DFT results

ωB97M-V//r²SCAN+rVV10 predicts that GeH4 on hydroxylated α-cristobalite SiO2(101) with 4.9 Q3 silanols per nm² (associative (non-dissociative) adsorption at 0.61 nm⁻²) (remark: the same calculation in r2SCAN+rVV10 missed its lab check) has an Ead (negative values indicate attraction to the surface) of -0.23 eV.

r²SCAN+rVV10 gives acetic acid adsorbed on hydroxylated monoclinic HfO2(-111), with 2.3 terminal OH, 2.3 bridging OH and 2.3 H2O per nm² (associative (non-dissociative) adsorption at 0.76 nm⁻²) (remark: not checked against measurements; at best metastable, as a reacted form is lower in r2SCAN+rVV10) an Ead (negative values indicate attraction to the surface) of -1.52 eV.

RPBE-D3//r²SCAN+rVV10 gives SiMe3Cl adsorbed on Si(100)-(2×1), with one OH and one H on each dimer, and every OH on the same side of the row (associative (non-dissociative) adsorption at 0.85 nm⁻²) (remark: not checked against measurements) an Ead (negative values indicate attraction to the surface) of -0.46 eV.

r²SCAN+rVV10 gives SiMe3Cl adsorbed on hydroxylated α-Al2O3(0001), with 15.3 bridging OH per nm² (associative (non-dissociative) adsorption at 0.73 nm⁻²) (remark: not checked against measurements) an Ead (negative values indicate attraction to the surface) of -0.54 eV.